First-principles data

Compound  Symmetry  Case  Method  Remark  Result  observed
MoCu₂  C2/c, monoclinic  -  HSE  -  average DOS within approximately ±0.2 eV of the Fermi level 0.377 states/eV per atom  -
TiNb₂C₂  Immm, orthorhombic  -  LDA  -  average DOS within approximately ±0.2 eV of the Fermi level 0.489 states/eV per atom  -
HfNbGaC  P-3m1, trigonal  -  r²SCAN  -  resistivity ρ at 300 K 39.8 μΩ-cm  -
Bi₃SbSi₂O₁₀  P1, triclinic  -  MACE-MPA-0+D3(BJ) (machine-learned potential)  -  ΔEf -2.09 eV/atom  -
anti-ThCr2Si2-type Gd₂BiO₂  -  -  HSE12  -  lowest optical phonon frequency at Γ (imaginary shown as negative) 54.96 cm^-1  -
BaIn₂  P6/mmm, hexagonal  -  LDA  -  mean atomic volume 33.3 A^3/atom  -
Ag  Fm-3m  +2% uniaxial strain along [110], other dimensions held  r²SCAN  -  average DOS within approximately ±0.2 eV of the Fermi level 0.261 states/eV per atom; ⟨vF⟩ 14.63 10⁵ m/s; Drude plasma energy ħω_p averaged over directions 9.273 eV; orientation-averaged ρλ product 8.586 10⁻¹⁶ Ω m²; strain-induced change in total energy 3.007 meV per atom; uniaxial stress (+ tensile, − compressive) 2.839 GPa  unstrained Ag (Fm-3m): plasma energy = 9.2 eV (Drude plasma energy)
RuAu₃  Cmmm, orthorhombic  in the RuRh₃ lattice  GGA-PBEsol  -  calculated bandgap energy 0.00 eV  -
Hf₂TiS₂Se₄  P3m1, trigonal  under biaxial strain of -3% in the (0001) plane  rVV10  -  lowest optical phonon frequency at Γ (imaginary shown as negative) 19.81 cm^-1  -
Ga3PAs2  P3m1  +1% uniaxial strain along [0001]  r²SCAN  -  average Poisson strain -0.158 %  -
AsNO  Cc, monoclinic  -  r²SCAN  without LO-TO splitting  top zone-centre optical mode 1003 cm^-1  -
Sc3ZrCu2  P4/mmm  +2.4% biaxial strain in the (001) plane  AM05  -  mean atomic volume 19.1 A^3/atom  -
CaAg₂SnSe₄  I-4, tetragonal  -  r²SCAN0  -  calculated bandgap energy 2.28 eV  -
Li2MgCdAs2  P-4m2  -  GGA-PBEsol  -  lowest optical phonon frequency at Γ (imaginary shown as negative) 81.89 cm^-1  -
Fr₅CuO₂Se  P4/mmm, tetragonal  in the Fr₅CuO₂Po lattice  GGA-PBEsol  -  lowest optical phonon frequency at Γ (imaginary shown as negative) 16.67 cm^-1  -
akimotoite (magnesium metasilicate)  R-3, rhombohedral  +1.5% axial strain in the [1-100] direction  HSE  -  calculated minimum direct energy gap 8.062 eV  unstrained MgSiO3 (enstatite, Pbca): band gap = 8.8 eV (300 K, normal-incidence specular reflectance)
BaEu₄Ca  P4/mmm, tetragonal  -  GGA-PBEsol  -  mean atomic volume 41.3 A^3/atom  -
VAl2  Cmmm  -  GGA-PBEsol  -  longitudinal sound velocity vl (polycrystalline) 7.681 km s⁻¹; transverse acoustic velocity vT in polycrystalline form 4.476 km s⁻¹; ΘD (elastic) 609.1 K  -
Ag₂AsOF₅  Imm2, orthorhombic  -  AM05  -  mean atomic volume 17.9 A^3/atom  -
NbRu3B  Pm-3m  -  GGA-PBEsol  -  ΔEf -0.26 eV/atom  -
Ca₄PBr₅  C2/m, monoclinic  -  r²SCAN  -  static εr 7.3  -
Al₆N₅P  P31m, trigonal  -  GGA-PBEsol  -  ΔEf -1.25 eV/atom  -
Ta₅Mo₂  I4/mmm, tetragonal  -  LAK  -  calculated bandgap energy 0.00 eV  -
InGaAl₂Sb₄  Cm, monoclinic  -  PET-OMat-S (machine-learned potential)  -  mean atomic volume 31.7 A^3/atom  -
SrPdAg₄  P-6m2, hexagonal  under biaxial strain of -3% in the (10-10) plane  r²SCAN  -  lowest optical phonon frequency at Γ (imaginary shown as negative) 53.00 cm^-1  -
FrCs₃Br₄  Cmmm, orthorhombic  under biaxial strain of -1.5% in the (010) plane  r²SCAN+D3(BJ)-ATM  -  mean atomic volume 47.4 A^3/atom  -
InGa5Al2As8  R3m  -  HLE16  -  calculated minimum direct energy gap 0.496 eV  -
CdAlSiN₃  P2₁, monoclinic  -  r²SCAN  -  hole effective mass (harmonic mean over directions) 1.125 m₀  -
RbK₃Na₂P₂  P3m1, trigonal  -  MACE-MPA-0 (machine-learned potential)  -  mean atomic volume 31.3 A^3/atom  -
CdAg  P4/nmm, tetragonal  in the AuAg lattice  rev-vdW-DF2  -  average DOS within approximately ±0.2 eV of the Fermi level 0.264 states/eV per atom; ⟨vF⟩ 12.09 10⁵ m/s  -
H₄SnP₂F₂  C2/m, monoclinic  under biaxial strain of -2% in the (001) plane  HSE06+D3(BJ)  without LO-TO splitting  top zone-centre optical mode 2523 cm^-1  -
LiSnP  P6₃mc, hexagonal  -  r²SCAN  -  calculated bandgap energy 0.00 eV  -